Computed values

1. GaSbO4 (Cmmm): harmonic phonons in HSE06 (as a correction to r²SCAN's) average vibrational frequency calculated with the HSE06 hybrid functional 411.9 cm⁻¹, zero-point vibrational energy calculated with HSE06 76.6 meV atom⁻¹, minimum phonon frequency over cell-doubling q-points from HSE06 (negative values denote imaginary frequencies) 97 cm⁻¹, maximum phonon frequency (HSE06) 834 cm⁻¹
2. Cd2GeSe4 (I-42m): hybrid DFT (HSE06) V/N 29.0 Å³ per atom
3. Rb2AgTbCl6 (Fm-3m): r²SCAN+rVV10 ρ 3.66 g/cm^3, formation energy ΔEcp relative to the most competing phases 35 meV atom⁻¹
4. Ag2In2GeS6 (Cc), (110) surface: r²SCAN+rVV10 (remark: may be polar) specific surface energy 0.54 J m-2
5. stannite Cu2HgSiTe4 (I-42m): DFT (r2SCAN) degree of cancellation of the positive thermal expansivity contribution by negative-γ phonon modes at T = 300 K (r2SCAN meta-GGA) 4 %, orientationally averaged coefficient of linear thermal expansion αL at 300 K from fully quasiharmonic r²SCAN calculations 11.5 ×10⁻⁶ K⁻¹, (∂T/∂P)_S at 300 K (r2SCAN) 6.84 K/GPa
6. Sc2MgO (R-3m): DFT (r2SCAN) shear elastic modulus 42 GPa, elastic modulus 108 GPa
7. Tl2CdGeTe4 (I-42m): HSEsol calculated minimum direct band gap 0.65 eV, calculated fundamental gap including spin–orbit effects 0.47 eV, ρ 7.43 g/cm^3, formation energy ΔEcp relative to the most competing phases -4 meV atom⁻¹
8. ZnGaSnSb3 (Imm2): DFT (r2SCAN) V/N 30.7 Å³ per atom